Computed values

We ran r²SCAN on Sc6SeS3 (P21/m) and found that its PDOS(E_F) of scandium 3d orbitals per eV per atom of Sc is 0.65, its PDOS(E_F) of selenium 4p orbitals per eV per atom of Se is 0.037 and its PDOS(E_F) of sulfur 3p orbitals per eV per atom of S is 0.043.
We ran r²SCAN on monoclinic PtRh2RuLa8 (P2/m) and found that its PDOS(E_F) of lanthanum 5d orbitals per eV per atom of La is 0.94, its PDOS(E_F) of lanthanum 4f orbitals per eV per atom of La is 0.091, its PDOS(E_F) of ruthenium 4d orbitals per eV per atom of Ru is 0.16, its PDOS(E_F) of rhodium 4d orbitals per eV per atom of Rh is 0.14 and its PDOS(E_F) of platinum 5d orbitals per eV per atom of Pt is 0.076.
When trigonal Cu2YRbSb2 (P-3m1) is calculated with r2SCAN+rVV10, the PDOS(E_F) of yttrium 4d orbitals per eV per atom of Y is 0.54, the PDOS(E_F) of copper 3d orbitals per eV per atom of Cu is 0.042, the PDOS(E_F) of antimony 5s orbitals per eV per atom of Sb is 0.009 and the PDOS(E_F) of antimony 5p orbitals per eV per atom of Sb is 0.16.
We ran r²SCAN on rhombohedral AlCr8Nb2Hf (R3m) and found that its PDOS(E_F) of hafnium 5d orbitals per eV per atom of Hf is 0.29, its PDOS(E_F) of niobium 4d orbitals per eV per atom of Nb is 0.41, its PDOS(E_F) of chromium 3d orbitals per eV per atom of Cr is 0.67 and its PDOS(E_F) of aluminum 3p orbitals per eV per atom of Al is 0.078.